First-principles data

Formula & Symmetry & System & Functional & Remark & Result \\
\hline
Co4Ir2Ni3 & C2/m & - & HSE06 & doubtful: the cell isn't fully relaxed & calculated band gap 0.00 eV \\
NaLi2AcP2 & P-3m1, no. 164 & - & DD-RSH-CAM & - & calculated smallest direct gap 1.926 eV \\
HfZr2Rh6Ga3 & Immm, no. 71 & at 7.5 gigapascals & r²SCAN & - & longest distance from Ga to its first shell of neighbours 2.950 Å; change in volume -3.412 % \\
TiMoSi2 & Pmm2, no. 25 & - & PET-MAD-S 1.6 (machine-learned potential) & - & lowest optical phonon at the zone centre (negative if imaginary) 184.4 cm⁻¹ \\
GaAl2B2N5 & Imm2 & - & SCAN & - & mean electron effective mass 0.42 m_e \\
ordered W0.25Mo0.75C & P-6m2, no. 187 & - & BEEF-vdW & - & density of states within about 0.2 eV of the Fermi level 0.215 states/eV per atom \\
Rb2Ca2H4ClF & I4/mmm, no. 139 & - & r²SCAN & - & volume 20.3 Å³/atom \\
ordered Ta0.5Nb1.5Ni & Amm2, no. 38 & -0.8% isotropic strain within the (100) plane & r²SCAN & - & longest distance from Ni to its first shell of neighbours 2.821 Å; strain normal to the (100) plane 1.209 % \\